First-principles data

orthorhombic platinum monosilicide (space group Pnma), Cl replacing Si / RPBE + defect scattering theory (remark: not checked against measurements; the crystal distorts easily, so it may depend on the cell) / Δρ0,avg/c in the dilute limit 53.4 μΩ cm per at.%
amorphous In-Ga-Zn oxide (In:Ga:Zn = 1:1:4), H atom (neighbours Zn at 1.76 Å (which has 4 O), Zn at 1.88 Å (5 O); nearest O at 2.26 and 2.57 Å) at interstitial H (charge 0; as H on metal; nearest metals Zn at 1.8 Å, Zn at 1.9 Å, Zn at 2.9 Å, Zn at 2.9 Å and Ga at 3.2 Å) / HSE06 on r2SCAN geometries (remark: a learned potential made the glass; this form is never the stable one in HSE06) / isotropic hyperfine coupling a_iso(¹H) 876 MHz / principal value of A(¹H) with the smallest magnitude 874 MHz / ¹H hyperfine coupling tensor principal component (intermediate in magnitude) 876 MHz / largest-magnitude principal value of the ¹H hyperfine tensor 877 MHz
β-Si3N4 (space group P63/m), C on N's site next to P on Si's site, charge +1, Cs symmetry, atom: the defect's P, with 3 N and 1 C as neighbours / r2SCAN meta-GGA / largest principal self-force constant with all other atoms frozen 44.7 eV/Å² / on-site force constant along the intermediate principal axis (all other atoms fixed) 42.8 eV/Å² / on-site force constant along the softest direction (all other atoms fixed) 39.5 eV/Å²
amorphous InGaZnO_x (In/Ga/Zn molar ratio 3/1/2), Zn atom (bonded to 4 O; 3.69 Å from the defect) at an O vacancy holding one H (charge +1; as H on metal; the missing O was bonded to 4 In; nearest metals In at 2.1 Å, In at 2.3 Å, In at 2.3 Å, In at 2.5 Å and Ga at 3.5 Å) / HSE06 on r2SCAN geometries (remark: such values missed their lab check; a learned potential made the glass; the sign means little, as η is near 1) / ⁶⁷Zn quadrupole coupling constant (C_Q) 17.4 MHz
neutral Zn atom interacting with a neutral Hg atom in vacuum, lowest-energy spin-unrestricted solution found / scalar-relativistic r2SCAN / expectation value of S² at a separation of 1.4 Å 0.00 / expectation value of S² at a separation of 1.5 Å 0.00 / expectation value of S² at a separation of 1.6 Å 0.00 / expectation value of S² at a separation of 1.8 Å 0.00 / expectation value of S² at a separation of 2 Å 0.00 / expectation value of S² at a separation of 2.2 Å 0.00
tetragonal Ta5Sb4 (space group I4/m), geometry optimized at the r²SCAN level / r2SCAN meta-GGA / ballistic conductance per unit area across the (001) plane 0.339 ×10¹⁵ S/m² / ballistic conductance per unit area across the (100) plane 0.284 ×10¹⁵ S/m² / ballistic conductance per unit area across the (110) plane 0.263 ×10¹⁵ S/m² / ballistic conductance per unit area across the (101) plane 0.332 ×10¹⁵ S/m² / ballistic conductance per unit area across the (111) plane 0.327 ×10¹⁵ S/m²
gas-phase dissociation GeH2(py) → GeH(py) + H, py: pyridine / ωB97M-V//ωB97X-D3(BJ) (remark: not checked against measurements) / BDE(0 K) 2.93 eV
gas-phase reaction Co(MeCp)(CO)2 + NH3 → Co(NH2)(CO)2 + MeCpH / PBE0-D3(BJ) (remark: not checked against measurements; a ground state's spin is unsure) / reaction enthalpy at 298 K 176.3 kJ/mol / reaction entropy at a temperature of 298 K and a pressure of 1 bar 72 J/(mol K)